Calculated properties

[DFT (r2SCAN)] rhombohedral intermetallic ScMgNi5 [R3m, no. 160]: magnetic moment = 0.18 μB/atom
[DFT (r2SCAN)] rhombohedral strontium yttrium copper oxide SrY3Cu4O8 [R-3m, no. 166]: magnetic moment = 0.06 μB/atom
[DFT (r2SCAN)] SrZr2NbN5 [P63/mmc]: magnetic moment = 0.00 μB/atom
[DFT (r2SCAN)] orthorhombic yttrium copper oxide Y2CuO4 [Cmce, no. 64]: magnetic moment = 0.00 μB/atom
[DFT (r2SCAN)] L12 MnPd3 [Pm-3m] (remark: the magnetic order is undecided): magnetic moment = 0.00 μB/atom
[HSE06+D3] CoTa2O7 [C2/m] (remark: the magnetic order is undecided): magnetic moment = 0.00 μB/atom
[DFT (r2SCAN)] ScFe [Fd-3m]: magnetic moment = 0.82 μB/atom
[DFT (r2SCAN)] L12 Fe3Pd [Pm-3m]: magnetic moment = 2.31 μB/atom
[r²SCAN+rVV10] orthorhombic S5SbSc2 [Imm2, no. 44]: magnetic moment = 0.00 μB/atom
[DFT (r2SCAN)] PdGaAlO5 [Pnnm]: magnetic moment = 0.00 μB/atom
[DFT (r2SCAN)] cubic intermetallic CoBe3 [Fm-3m, no. 225] (remark: the magnetic order is undecided): magnetic moment = 0.00 μB/atom
[r²SCAN+U] monoclinic zinc nickel zirconium oxide ZnNi2ZrO5 [Cm, no. 8]: magnetic moment = 0.00 μB/atom